First-principles data

B2 VRu (Pm3̄m), uniaxial strain ∥ [111]: +3%
functional: HSE06 hybrid DFT
electronic DOS in a window of about ±0.2 eV centered on the Fermi energy: 1.183 states/eV per atom
average vF: 4.019 10⁵ m/s
total energy per atom referenced to zero strain: 5.339 meV atom⁻¹
uniaxial tensile stress (negative in compression): 5.627 GPa

Ba₂Ir₂CoRhB₄ (C222)
functional: optB88-vdW
cell volume per atom: 17 Å3/atom

Fr₂AgBiBr₆ (francium silver bismuth bromide) (Fm3̄m)
functional: r2SCAN meta-GGA
directionally averaged hole effective mass (harmonic mean): 0.401 mₑ
max. Γ phonon freq. (computed cell): 171.2 cm-1

ordered CdS₀.₅Se₀.₂₅Te₀.₂₅ (P4̄m2)
functional: r2SCAN+D3(BJ)-ATM
calculated minimum direct band gap: 0.968 eV

intermetallic CoPt₃Al₄ (R3), under 6 GPa
functional: DFT (PBEsol)
electronic DOS in a window of about ±0.2 eV centered on the Fermi energy: 0.588 states/eV per atom

SnZn₄S₅ (tin zinc sulfide) (Imm2), keeping the SnZn₄Se₅ lattice
functional: HSE06 hybrid DFT
remark: doubtful: the cells may differ in a second way, such as a distortion that only some of them made, so their differences needn't come from the stated change; without LO-TO splitting
ω_max(Γ): 290 cm-1

Al2SeSTe (Cc)
functional: r2SCAN meta-GGA
mean Al-site bond distance (CN = 4): 2.420 angstrom

intermetallic Sc₃Au (Pm3̄n)
functional: PET-OMat-S (machine-learned potential)
polycrystalline shear modulus in the Voigt-Reuss-Hill approximation: 12.76 GPa
VRH Young's modulus: 36.16 GPa
elastic stiffness constant C11: 112.9 GPa
elastic stiffness constant C12: 52.60 GPa
elastic stiffness constant C44: 6.54 GPa
Poisson's ratio (Hill): 0.417

Hf₂SnS₂Se₄ (P3m1), -1.5% biaxial strain parallel to (0001)
functional: PET-OMAD-S+D3(BJ) (machine-learned potential)
total energy per atom referenced to zero strain: 4.365 meV atom⁻¹
mean biaxial stress (tension positive): -2.146 GPa

intermetallic Sr₂CuIrIn₄ (Amm2)
functional: PET-OMat-S (machine-learned potential)
cell volume per atom: 25 Å3/atom

BaSrScSbO6 (F-43m)
functional: r2SCAN meta-GGA
volumetric mass density: 5.992 g cm⁻³
nearest-neighbor distance averaged over all atoms: 2.173 angstrom
a-axis length: 8.146 angstrom
average distance from Ba to its 12 nearest neighbors: 2.881 angstrom
average distance from Sr to its 12 nearest neighbors: 2.881 angstrom

Mg5S3Se2 (Cm)
functional: r2SCAN meta-GGA
E_form: -1.6 eV per atom

NaCuS (sodium copper sulfide) (P4/nmm)
functional: PBEsol+D3(BJ)
E_form: -0.7 eV per atom

YTaO4 (P2/c), on the lattice of LaTaO4
functional: HSE06+BSE
lowest direct exciton binding energy: 1.156 eV
first bright exciton energy EX: 5.018 eV
refractive index at λ = 589 nm from the Bethe–Salpeter equation: 2.178

ScTaTiFe3 (I4/mmm)
functional: DFT-LDA
electronic DOS in a window of about ±0.4 eV centered on the Fermi energy: 0.645 states/eV per atom

L12 Pt₃Pd
functional: optB86b-vdW
softest optical mode frequency at q = 0 (negative if unstable): 122.8 cm-1

Zr₃WIn₂C₂ (zirconium tungsten indium carbide) (P3m1)
functional: r2SCAN meta-GGA
remark: doubtful
electron-phonon coupling parameter: 0.288

KCaBr3 (Cmcm)
functional: PET-OMat-S+D3(BJ) (machine-learned potential)
E_form: -2.2 eV per atom

Na₂LaBiS₄ (sodium lanthanum bismuth sulfide) (P2/m)
functional: r2SCAN meta-GGA
E_form: -1.5 eV per atom

intermetallic TaZnAl (P4/nmm), keeping the TaAuAl lattice
functional: r2SCAN meta-GGA
electronic DOS in a window of about ±0.2 eV centered on the Fermi energy: 0.453 states/eV per atom
intraband plasma frequency ωp (isotropic average): 5.088 eV
bare in-plane plasma frequency ωp,ab: 5.697 eV
Drude ħω_p (c-axis component): 3.570 eV
product of resistivity and electron mean free path, averaged over directions: 12.36 10⁻¹⁶ Ω m²
ρλ perpendicular to the c-axis: 9.872 10⁻¹⁶ Ω m²

ordered Ga₀.₅Al₀.₅BN₂ (R3m), +0.5% biaxial strain parallel to (0001)
functional: LAK
total energy per atom referenced to zero strain: 0.432 meV atom⁻¹
mean biaxial stress (tension positive): 2.760 GPa

Li2CdSiSe4 (I-4), -2.4% uniaxial strain along [100], other dimensions held
functional: HSE06 hybrid DFT
calculated VBM–CBM gap: 3.5 eV

intermetallic YNi₃Al₂ (Cmmm)
functional: PET-OMat-S (machine-learned potential)
E_form: -0.6 eV per atom

ordered Hf₀.₅Zr₀.₅Ti₄Mn (P1̄)
functional: PET-OMat-S (machine-learned potential)
cell volume per atom: 17 Å3/atom

Y₂AgAuTe (yttrium silver gold telluride) (P6̄m2), under 6 GPa
functional: WC
electronic DOS in a window of about ±0.2 eV centered on the Fermi energy: 1.007 states/eV per atom

Au2AgIn (P4/mmm)
functional: DFT (PBEsol)
product of resistivity and electron mean free path, averaged over directions: 8.869 10⁻¹⁶ Ω m²
ρλ perpendicular to the c-axis: 8.508 10⁻¹⁶ Ω m²
ρλ product along [001]: 9.692 10⁻¹⁶ Ω m²
Poisson's ratio (Hill): 0.439

KRbIn₂As₂O (Cm), sheared by +0.75% between the [010] and [100] axes
functional: r2SCAN meta-GGA
softest optical mode frequency at q = 0 (negative if unstable): 66.41 cm-1

Fr₂RbBiH₆ (francium rubidium bismuth hydride) (Fm3̄m)
functional: r2SCAN meta-GGA
E_form: 0.0 eV per atom

CaRu₂GeAs (I4mm), +0.5% biaxial strain parallel to (100)
functional: rVV10
calculated VBM–CBM gap: 0.0 eV

Pb3MgSe2Te2 (R3m)
functional: DFT (PBEsol)
a-axis length: 4.328 angstrom
c lattice constant: 42.73 angstrom
volumetric mass density: 7.610 g cm⁻³
nearest-neighbor distance averaged over all atoms: 3.005 angstrom

Rb2Zn2OSe2 (C2/m), -1% uniaxial strain along [100]
functional: DFT (PBEsol)
calculated VBM–CBM gap: 1.9 eV

intermetallic MgHfIrTl (F4̄3m), keeping the MgHfIrAl lattice
functional: r2SCAN meta-GGA
softest optical mode frequency at q = 0 (negative if unstable): 149.5 cm-1
ε∞ (isotropic average): 17.48
long-wavelength index of refraction (isotropic average): 4.181
birefringence (ne − no): 0.000